First-principles data

compound & method & remark & result \\
\hline
gas-phase protolysis TiHCpCl2 + H2 → TiH2CpCl + HCl & transition-state theory with Eckart tunneling on r2SCAN-D4//ωB97X-D3(BJ) & the same calculation in ωB97M-V missed its lab check on rates & log10 of the high-pressure-limit rate constant (cm³ molecule⁻¹ s⁻¹) at 100 °C -36.5; log10 of the high-pressure-limit rate constant (cm³ molecule⁻¹ s⁻¹) at 200 °C -31.2; log10 of the high-pressure-limit rate constant (cm³ molecule⁻¹ s⁻¹) at 300 °C -27.7; log10 of the high-pressure-limit rate constant (cm³ molecule⁻¹ s⁻¹) at 400 °C -25.3 \\
the gas-phase ligand exchange Ir(CH2CHCHCH2)Cp + AlCl3 → Ir(CH2CHCHCH2)Cl + AlCpCl2 & transition-state theory with Eckart tunneling on PW6B95-D3(BJ)//ωB97X-D3(BJ) & not checked against measurements; in ωB97M-V at 300 °C it's limited by the products' separation, so only an upper bound; the pair may be trapped as a complex & log10 of the high-pressure-limit rate constant (cm³ molecule⁻¹ s⁻¹) at 100 °C -28.6; log10 of the high-pressure-limit rate constant (cm³ molecule⁻¹ s⁻¹) at 200 °C -24.1; log10 of the high-pressure-limit rate constant (cm³ molecule⁻¹ s⁻¹) at 300 °C -21.2; log10 of the high-pressure-limit rate constant (cm³ molecule⁻¹ s⁻¹) at 400 °C -19.2 \\
gas-phase oxidative addition of H₂S to RhCl₃ to form RhH(SH)Cl₃ & transition-state theory with Eckart tunneling on PW6B95-D3(BJ)//ωB97X-D3(BJ) & the same calculation in ωB97M-V missed its lab check on rates; a ground state's spin is unsure; needs a change of spin, so may be far slower; another path, which needs no crossing of spins, may set the rate; may be far slower at low pressure & triplet-channel log₁₀[k$_∞$(100 °C)/(cm³ molecule⁻¹ s⁻¹)] -14.0; triplet-channel log₁₀[k$_∞$(200 °C)/(cm³ molecule⁻¹ s⁻¹)] -13.8; triplet-channel log₁₀[k$_∞$(300 °C)/(cm³ molecule⁻¹ s⁻¹)] -13.6; triplet-channel log₁₀[k$_∞$(400 °C)/(cm³ molecule⁻¹ s⁻¹)] -13.4 \\
gas-phase protolysis Ni(CH2CHCH2)Cp + PH3 → Ni(CH2CHCH2)(PH2) + CpH & transition-state theory with Eckart tunneling on PW6B95-D3(BJ)//ωB97X-D3(BJ) & the same calculation in ωB97M-V missed its lab check on rates & log10 of the high-pressure-limit rate constant (cm³ molecule⁻¹ s⁻¹) at 100 °C -27.8; log10 of the high-pressure-limit rate constant (cm³ molecule⁻¹ s⁻¹) at 200 °C -24.8; log10 of the high-pressure-limit rate constant (cm³ molecule⁻¹ s⁻¹) at 300 °C -22.8; log10 of the high-pressure-limit rate constant (cm³ molecule⁻¹ s⁻¹) at 400 °C -21.4 \\